At the PBEsol on HSE06 geometries level, interstitial O in wurtzite ZnO (space group P63mc) (charge +1, spin 1/2, about C1 symmetry, nucleus: Zn with 4 O at 1.92 to 2.10 Å, 2.1 Å from the atom with the most spin) (remark: the isotropic part lacks core polarization) shows an isotropic hyperfine coupling constant of ⁶⁷Zn of -7.54 MHz and a ⁶⁷Zn anisotropic hyperfine constant b (A∥ = a + 2b) of 3.29 MHz.
According to ωB97X-D3(BJ), the transition state of the gas-phase reaction Si(CH3)3(N(CH3)2) + Si(CH3)(OSiH3)3 → Si(CH3)4 + Si(OSiH3)3(N(CH3)2) (singlet path; second reactant: a molecular model of a methyl; surface modeled: a low-k organosilicate) has an imaginary frequency ν‡ (absolute value) of 232 cm^-1 and a sum of Hirshfeld charges on the atoms of the first reactant of 0.14 e.
At the transition-state theory on r2SCAN-D4//PBE0-D3(BJ) level, the gas-phase reaction CoHF → Co + HF (remark: not checked against measurements) shows a log10(k∞/s⁻¹) at 200 °C of -7.5, a log10(k∞/s⁻¹) at 300 °C of -3.7 and a log10(k∞/s⁻¹) at 400 °C of -1.1.
According to HSE06 ΔSCF on r2SCAN+rVV10 geometries, an F atom (in CF2O; bonded to C; one of 2 alike) of reacted COF2 (turned into CHF2O2 (with OH from the slab, on Si)) on α-cristobalite SiO2(101) with 4.9 single silanols per nm² (coverage 0.61 per nm²) (remark: its lab check passed, but had no case like this; other products may be lower) has a F 1s core-electron binding energy (CEBE) from the adsorbate-free substrate's vacuum level on a scale anchored to one measured line of 692.99 eV.
At the rev-vdW-DF2 level, the reaction Ru(CH3C(O)CC(CH3)O)* → Ru* + CH3C(O)CC(CH3)O* on Ru/Si-terminated CsCl-type RuSi(110) (remark: this method missed its lab check; the saddle has no imaginary mode on a rigid slab) shows an E$_{TS}$ − E$_{IS}$, with the adsorbed reactant as initial state of 0.65 eV.
According to CCSD(T)//ωB97X-D3(BJ), the gas-phase dissociative ionization e⁻ + MoCpBr → MoCp⁺ + Br + 2 e⁻ (remark: not checked against measurements) has a thermochemical reaction threshold ΔE(0 K) of 10.56 eV.
At the RPBE + harmonic transition-state theory on rescaled rev-vdW-DF2 geometries and vibrations level, the inward O diffusion step at the IrAl(110) surface terminated by Al and Ir (2.0 O atoms/nm², from the lowest-energy site within 2.15 Å below the surface to the lowest-energy site at a depth of 2.15–4.3 Å) (remark: not checked against measurements; a whole plane shifted sideways, so it may depend on the slab's size) shows a log₁₀ rate constant (s⁻¹) at 200 °C of 4.9, a log₁₀ rate constant (s⁻¹) at 300 °C of 6.4 and a log₁₀ rate constant (s⁻¹) at 400 °C of 7.4.
According to harmonic transition-state theory on RPBE//rev-vdW-DF2, the reaction Ru(EtCp)2* → Ru(cyclo[C(CHCH3)CHCHCHCH])(EtCp)* + H* on Ru(0001) has a log10 k$_b$ (s⁻¹ per site, unit coverages) at 300 °C of -0.6 and a log10 γ at 300 °C, γ = reaction probability per gas-surface collision of -14.8.